1. SbSc3S4Te2 (Cm, no. 8): PET-MAD-S 1.6 (machine-learned potential) heat of formation -1.33 eV atom⁻¹
2. ZnGe2O5 (P-1, no. 2): r²SCAN atomic volume 10.4 Å^3/atom
3. Cs2H4AsPO8 (C2): DD-r²SCANH calculated E_gap 8.84 eV
4. PdGeS (Pca2_1, no. 29), -0.75% (010) biaxial strain: HSE calculated minimum direct band gap 1.070 eV, optical transition energy (median) 3.122 eV, total energy per atom referenced to zero strain 1.757 meV per atom, mean in-plane normal stress in the tension-positive convention -2.138 GPa